Within DFT (r2SCAN), Cu2SiS3 in Fdd2 is found to have an average QTAIM charge of Cu of 0.55 e, an average QTAIM charge of Si of 2.56 e and an average QTAIM charge of S of -1.22 e.
potassium enneahydridorhenate (K2ReH9) in P-62m was studied in DFT (r2SCAN), where its average QTAIM charge of K equals 0.85 e, its average QTAIM charge of Re equals 1.23 e and its average QTAIM charge of H equals -0.33 e.
MnCoIr2 in I-4m2 was studied in DFT (r2SCAN), where its average QTAIM charge of Mn equals 0.89 e, its average QTAIM charge of Co equals 0.34 e and its average QTAIM charge of Ir equals -0.61 e.
Zr3NiPt2ZnIn2 in Amm2 was studied in DFT (r2SCAN), where its average QTAIM charge of Zr equals 1.68 e, its average QTAIM charge of Ni equals -0.89 e, its average QTAIM charge of Pt equals -1.95 e, its average QTAIM charge of Zn equals -0.14 e and its average QTAIM charge of In equals -0.06 e.
K11Cd2Sb5 in P-1 was studied in r2SCAN+rVV10, where its average QTAIM charge of K equals 0.72 e, its average QTAIM charge of Cd equals 0.09 e and its average QTAIM charge of Sb equals -1.63 e.
C12H11Cl3N3Ru in P-1 was studied in r2SCAN+rVV10, where its average QTAIM charge of Ru equals 1.41 e, its average QTAIM charge of C equals 0.25 e, its average QTAIM charge of N equals -1.30 e, its average QTAIM charge of H equals 0.11 e and its average QTAIM charge of Cl equals -0.57 e.
Sc2Rh6C in Fm-3m was studied in DFT (r2SCAN), where its average QTAIM charge of Sc equals 1.63 e, its average QTAIM charge of Rh equals -0.43 e and its average QTAIM charge of C equals -0.67 e.
Within r2SCAN+rVV10, RbCuThSe3 in Cmcm is found to have an average QTAIM charge of Rb of 0.81 e, an average QTAIM charge of Cu of 0.31 e, an average QTAIM charge of Th of 2.21 e and an average QTAIM charge of Se of -1.11 e.
LaCuAl4Ge2 in R-3m was studied in DFT (r2SCAN), where its average QTAIM charge of La equals 1.47 e, its average QTAIM charge of Cu equals -3.23 e, its average QTAIM charge of Al equals 1.61 e and its average QTAIM charge of Ge equals -2.34 e.
Within DFT (r2SCAN), BaRhN in P42/mmc is found to have an average QTAIM charge of Ba of 1.34 e, an average QTAIM charge of Rh of -0.10 e and an average QTAIM charge of N of -1.24 e.
Mg3RhPd2 in P4/mmm was studied in DFT (r2SCAN), where its average QTAIM charge of Mg equals 1.58 e, its average QTAIM charge of Rh equals -1.76 e and its average QTAIM charge of Pd equals -1.49 e.
V6IrPt in Pm-3 was studied in DFT (r2SCAN), where its average QTAIM charge of V equals 0.79 e, its average QTAIM charge of Ir equals -2.43 e and its average QTAIM charge of Pt equals -2.30 e.